LDA on r2SCAN+rVV10 geometries run on polar Pca2_1 Hf0.5Zr0.5O2(111) slab between the (0001) faces of two ruthenium electrodes shorted together, 6 cation planes thick, ordered alloy, hcp Ru strained to fit the film, abrupt single-domain model, polarization counted from cubic fluorite, polarized from bottom to top, with one added O atom just under cation plane 2 from the bottom (by its place in the cubic fluorite), one per 45 Å², neutral cell (remark: not checked against measurements; the defect is spread over several sites) finished: formation energy of the added O (relative to O2 at 0 K, uncorrected) = -2.26 eV